First-principles data

Compound, Symmetry, System, Theory, Remark, Result, measured
LuVO4, No. 15, -, vdW-DF-C09, -, calculated largest gap near EF 2.714 eV; calculated E_gap (HOMO-LUMO) 2.714 eV, LuVO4 (I41/amd): band gap = 3.8 eV (single crystal)
Sr3Hf3HO8, No. 79, far configuration, LDA, doubtful, total magnetization of the cell 0.306 Bohr magnetons; largest atomic spin magnetic moment 0.063 Bohr magnetons, -
Ti3Hf2C2N3, R-3m, "Sn substituting for Hf, 1 in 8", PET-OMat-S (machine-learned potential), -, substitution energy 6.14 eV, -
MnV2ZrO6, R3, "neutral H interstitial, 40-atom cell", HISS, -, calculated E_gap (HOMO-LUMO) 1.656 eV; total magnetization of the cell 3 Bohr magnetons; largest atomic spin magnetic moment 4.369 Bohr magnetons, -
NbAu2, No. 191, "Re substitutional on Au (ReAu), 16.7% Re substitution", r2SCAN, -, density of electronic states g(E) within roughly 0.4 eV on either side of the Fermi level 0.752 states/eV per atom, -
TaMn, No. 221, "(110) surface, 8.6 Å thick film", r2SCAN, -, average nearest-neighbor distance 2.635 Å; distance between the top and bottom atomic planes of the slab 6.550 Å; shortest interatomic distance 2.633 Å, -
Ba5Se4Te, No. 71, -, PET-OMAD-S (machine-learned potential), -, formation energy per atom -1.96 eV atom⁻¹, -
Ru2IrO6, No. 164, -, SevenNet-l3i5 (machine-learned potential), -, bulk modulus 273 GPa, -
CoAu5, P4/mmm, -, PBEsol, -, lowest q = 0 optical phonon frequency ν_opt (minus sign if imaginary) 42.84 1/cm, -
LaAgOSe, No. 129, "(101) surface, 11.2 Å thick film", HSE06, -, electron affinity (EA) 1.54 eV, -
Rb2CdF2Cl2, I4/mmm, "(100) surface, 6.9 Å film", LDA, -, ionization energy 5.86 eV, -
HfPdSb, No. 189, -, r2SCAN, -, formation energy per atom -0.58 eV atom⁻¹, -
Hf4TaSe10, No. 12, -, r2SCAN+rVV10, -, density of electronic states g(E) within roughly 0.4 eV on either side of the Fermi level 0.262 states/eV per atom, -
Mg7ReP4N12, No. 1, closely spaced dopants, SevenNet-0 (machine-learned potential), -, pairwise interaction energy ΔE_int (positive = repulsive) -1.911 eV, -
Ta2TiSiC4, No. 156, "(11-20) surface, 4.9 Å thick film", r2SCAN, -, surface energy 2.03 J/m2, -
scheelite-type HfGeO4, -, "Mn substitutional on Ge (MnGe), substitution level 1/4", HSE06, -, substitution energy 1.44 eV, -
Nb5Cu4Si4, No. 87, "Ge substitutional on Si (GeSi), substitution level 1/12", PBEsol, doubtful: the cell isn't fully relaxed, density of electronic states g(E) within roughly 0.4 eV on either side of the Fermi level 0.340 states/eV per atom, -
CrPt6Sb, P4/mmm, "neutral Sb vacancy, 32-atom cell, from the pure elements", r2SCAN, -, defect formation enthalpy ΔHf 1.21 eV, -
Mg2Co4AsP3, No. 38, -, MACE-MPA-0 (machine-learned potential), -, formation energy per atom -0.52 eV atom⁻¹, -
MgLaRh4, F-43m, "neutral La vacancy, 24-atom cell, from the pure elements", PBEsol, -, defect formation enthalpy ΔHf 4.21 eV, -
MgLaCuZn, F-43m, "(110) surface, 7.3 Å film", HISS, -, E_vac − EF 3.10 eV, -
WMoS3Se, -, "As substituting for S (site 2 of 3) in a sheet, 8.33% As", PBEsol, doubtful, total magnetization of the cell 0.498 Bohr magnetons; largest atomic spin magnetic moment 0.092 Bohr magnetons, -
Ti3Ag, No. 129, "(100) surface, 7.2 Å thick film", PBEsol, "doubtful: the cells may differ in a second way, such as a distortion that only some of them made, so their differences needn't come from the stated change", E_vac − EF 3.65 eV, -
Ta2C, No. 162, "(10-10) surface, 10.9 Å thick film", r2SCAN, -, surface energy 3.50 J/m2, -
CdHg2Se2Te, No. 8, "S substitutional on Te (STe), substitution level 1/6", r2SCAN, -, lattice parameter a 7.664 Å; lattice parameter b 13.27 Å; lattice constant c 7.263 Å; average distance from the dopant site to its 4 nearest neighbors 2.601 Å; relative change in mean atomic volume -1.693 %, -
AuCuIn2Sn4, No. 10, -, WC, -, density of electronic states g(E) within roughly 0.4 eV on either side of the Fermi level 0.438 states/eV per atom, -
BaCe2ZnS5, I4/mcm, -, HSE06, doubtful, calculated largest gap near EF 1.593 eV, -
Cu2SnBr6, -, "neutral Br vacancy in a sheet, 36-atom cell", HSE06, -, calculated largest gap near EF 2.351 eV; calculated E_gap (HOMO-LUMO) 0.832 eV; total magnetization of the cell 1 Bohr magnetons; largest atomic spin magnetic moment 0.231 Bohr magnetons, -
MnP-type VS, -, -, AM05, -, spectral reflectance at 589 nm 54.70 %; real part of the complex refractive index at 589 nm 3.278; extinction coefficient k at 589 nm 3.263; real part of the complex refractive index at 193 nm 2.343; extinction coefficient k at 193 nm 2.213, -
Y4Bi3, I-43d, "Sb substituting for Bi, 1 in 12", r2SCAN, -, lattice parameter a 9.363 Å; average distance from the dopant site to its 8 nearest neighbors 3.192 Å; relative change in mean atomic volume -0.445 %, -
Pt5GaAs, No. 123, "neutral Pt-on-As antisite (PtAs), 28-atom supercell, elemental reference states", PET-OMAD-S (machine-learned potential), -, defect formation enthalpy ΔHf 1.76 eV, -
CaPtAl, No. 57, "(010) surface, 15.1 Å thick film", HSE06, -, density of electronic states g(E) within roughly 0.2 eV on either side of the Fermi level 0.252 states/eV per atom, -